We ran PBEsol on Au2Te2Se (C2/m, #12) (remark: doubtful: the cells may differ in a second way, such as a distortion that only some of them made, so their differences needn't come from the stated change) and found that its DOS within ~0.2 eV of E_F is 0.481 states/eV per atom.
When MnLaNP (P4/nmm, #129) (+1.5% biaxial strain in the (001) plane) is calculated with LDA, the DOS within ~0.2 eV of E_F is 0.544 states/eV per atom, the electron spin polarization in an energy window around E_F is 3.02 % and the maximum spin magnetic moment on a single atom is 0.337 μ_B.
When CdGe3C2 (P3m1, #156) is calculated with PBEsol, the DOS within ~0.2 eV of E_F is 0.290 states/eV per atom.
We ran PBEsol on Ni3PtFe2Re4 (P4mm, #99) and found that its DOS within ~0.2 eV of E_F is 1.023 states/eV per atom, its electron spin polarization in an energy window around E_F is 8.53 % and its maximum spin magnetic moment on a single atom is 1.998 μ_B.
We ran rSCAN on AlRu2Nb (P4/mmm, #123) (-1.5% biaxial strain in the (100) plane) and found that its DOS within ~0.2 eV of E_F is 0.302 states/eV per atom and its average Fermi velocity is 4.398 10⁵ m/s.
We ran LDA on NiCo3 (I4/mmm, #139) and found that its DOS within ~0.2 eV of E_F is 1.114 states/eV per atom, its electron spin polarization in an energy window around E_F is -67.99 % and its maximum spin magnetic moment on a single atom is 1.608 μ_B.
When NiPt2Rh3 (P3m1, #156) is calculated with WC (remark: not the ground state), the DOS within ~0.2 eV of E_F is 1.924 states/eV per atom, the electron spin polarization in an energy window around E_F is -4.58 % and the maximum spin magnetic moment on a single atom is 0.747 μ_B.
When A15 V3Sn (Pm-3n) (-1.5% biaxial strain in the (111) plane) is calculated with WC (remark: doubtful: the average over energy may be far from the value at the Fermi level itself, and can even change the other way), the DOS within ~0.2 eV of E_F is 1.494 states/eV per atom.
When Ti3Sn (Pmmn) is calculated with r²SCAN, the DOS within ~0.2 eV of E_F is 1.051 states/eV per atom.
When Au3Ge (Pm-3m) is calculated with LDA, the DOS within ~0.2 eV of E_F is 0.289 states/eV per atom, the average Fermi velocity is 9.013 10⁵ m/s and the relative energy vs. the Pmmn polymorph is 51.58 meV per atom.
We ran PBEsol on AgNi3Co4 (P2/m, #10) and found that its DOS within ~0.2 eV of E_F is 1.091 states/eV per atom, its electron spin polarization in an energy window around E_F is -72.31 % and its maximum spin magnetic moment on a single atom is 1.711 μ_B.
We ran r²SCAN on CoV (Pm-3m, #221) (+3% uniaxial strain along [111]) and found that its DOS within ~0.2 eV of E_F is 0.517 states/eV per atom, its average Fermi velocity is 3.048 10⁵ m/s, its electron spin polarization in an energy window around E_F is 69.28 %, its maximum spin magnetic moment on a single atom is 1.566 μ_B, its m_L (most magnetic element) is 0.042 μ_B and its strain-induced change in total energy is 9.454 meV per atom.